Within r2SCAN+rVV10, the etch step H(g) → H (on the site's neighbour Ge), with the surface's Ge-Ge parted (the first reaction of H• near the Ge-Ge back bond of (*Ge)(*Si)(*SiF)GeF) on F-terminated Si₀.₅Ge₀.₅(100)-(2×1) with one F per dimer atom (near the site: one Ge that starts bonded to Si at 2.37, Ge at 2.43, Ge at 2.45 and Ge at 2.45 Å, 1.22 nm² cell) (remark: one random arrangement of the alloy) is found to have a product Ge-H bond length (new bond) of 1.56 Å.